[PBEsol on HSE06 geometries] rutile titanium dioxide, nearest-neighbor F(O)–F(O) pair, charge 0, spin 1, about C2 symmetry, nucleus: Ti with 6 O at 2.00 to 2.03 Å, with the most spin, mean of 2 alike (remark: hardly checked against measurements for such a metal; much of the isotropic part may be the PAW potential's error; the orbital term is left out, and may be large): isotropic ⁴⁷Ti hyperfine coupling a = 5.93 MHz
[HSE06] monoclinic HfO2 (P21/c), In on Hf's site next to Ti on Hf's site, charge 0, spin 1/2, about C1 symmetry, nucleus: Ti with 7 O at 1.89 to 2.27 Å, part of the defect, 2.05 Å from the atom with the most spin (remark: transition-metal guests' couplings missed their lab check; a lower, rearranged state exists; much of the isotropic part may be the PAW potential's error; the orbital term is left out, and may be large): isotropic ⁴⁷Ti hyperfine coupling a = 3.53 MHz
[r²SCAN on HSE06 geometries] tetragonal SrTiO3 (I4/mcm), Ag on Ti's site, charge 0, spin 1/2, about C1 symmetry, nucleus: Ti with 6 O at 1.87 to 2.05 Å, 3.96 Å from the atom with the most spin, mean of 2 alike (remark: hardly checked against measurements for such a metal; this charge is never the stable one; some of the distortion may be the host's own; in a test radical the isotropic part was over 25% off the all-electron value): isotropic ⁴⁷Ti hyperfine coupling a = -13.4 MHz, axial ⁴⁷Ti hyperfine coupling b (A∥ = a + 2b) = -2.55 MHz
[DD-PBE0 on HSE06 geometries] hafnon (hafnium silicate), nearest-neighbor La(Hf)–Ti(Hf) pair, charge +1, spin 1, about C1 symmetry, nucleus: Ti with 7 O at 1.91 to 2.10 Å, part of the defect, 3.03 Å from the atom with the most spin (remark: transition-metal guests' couplings missed their lab check): isotropic ⁴⁷Ti hyperfine coupling a = 0.18 MHz, axial ⁴⁷Ti hyperfine coupling b (A∥ = a + 2b) = 0.02 MHz